Simulation summary

We ran RPBE on tantalum at the Σ9 (114)[1-10] symmetric tilt grain boundary in fcc iridium (one solute atom per 1.25 nm²) (remark: the same calculation in r2SCAN missed its lab check) and found that its E_seg,min (from a bulk Ir substitutional site, negative if bound) is -0.56 eV. We ran r2SCAN on Ag at the coincidence interface of Ir(111) with Ti-terminated TiN(111) (substituting on the most compressed Ir site, one solute atom per 1.02 nm², matched at 16:13 surface cells, rotated by 13.9°, TiN strained by 0.8% and 0.8%) (remark: not checked against measurements; an idealized interface, with no sites tried inside the TiN) and found that its energy of the segregated solute minus that of the solute on a substitutional site in bulk Ir is -0.19 eV. When zinc at the coherent interface between Ir(111) and Ru(0001) (one solute atom per 0.77 nm², matched at 1:1 surface cells, rotated by 0°, Ru strained by 0.5% and 0.5%) is calculated with RPBE (remark: not checked against measurements; an idealized interface, with no sites tried inside the Ru), the E_seg,min (from a bulk Ir substitutional site, negative if bound) is -0.01 eV.